DFT results

PBE+D3(BJ) predicts that cubic cesium lead tribromide has an electron band mass of 0.21 m₀.
PBEsol predicts that Al5P2As3 [I-4m2] (remark: doubtful) has an electron band mass of 0.32 m₀.
PBEsol predicts that trigonal Li4S3O [P3m1, No. 156] has an electron band mass of 0.53 m₀.
PBEsol gives rhombohedral InSc3O6 (indium scandium oxide) [R3, No. 146] an electron band mass of 0.57 m₀.
LDA predicts that orthorhombic AgBiTeCl2 [Cmcm, No. 63] has an electron band mass of 0.26 m₀.
PBE predicts that monoclinic InGa2Al3P6 (indium gallium aluminum phosphide) [Cm, No. 8] has an electron band mass of 0.16 m₀.
optB88-vdW predicts that monoclinic ordered YScAl0.5In0.5N3 [C2, No. 5] has an electron band mass of 0.43 m₀.
PBEsol predicts that tetragonal Ga2AlPAs2 [I-4m2, No. 119] has an electron band mass of 0.08 m₀.